First-principles data

Q: What does HSE give for InPO4 [I41/amd]?
A: The calculated band gap E$_g$ is 5.1 eV.
As measured, InPO4 (Cmcm) has a band gap of 3.8 eV.

Task: estimate the HISS result for SbAlF$_6$ [#148].
Answer: calculated band gap E$_g$ 6.6 eV

Task: estimate the vdW-DF2 result for the tungsten oxide WO$_2$ [#160].
Answer: calculated band gap E$_g$ 0.8 eV

Q: What does RS-DDH give for WZ AlAs?
A: The calculated band gap E$_g$ is 2.3 eV.
In experiments on AlAs (zincblende, F-43m), the band gap is 2.15 eV (300 K, indirect).